First-principles data

an O vacancy near the interface of amorphous Al2O3 on amorphous InGa3Zn2O8, 0.7 Å into the amorphous Al2O3 from interface 1 | HISS (remark: one site in one model; shallow levels aren't counted; a lower structure may be missing) | equilibrium charge state over the entire bandgap of amorphous InGa3Zn2O8: 2 e
tin on the gallium site near the interface of a-HfO2 on a-InGa3Zn2O8, a-InGa3Zn2O8 side of interface 1, d = 6.3 Å | HISS (remark: one site in one model; shallow levels aren't counted) | equilibrium charge state over the entire bandgap of amorphous InGa3Zn2O8: 1 e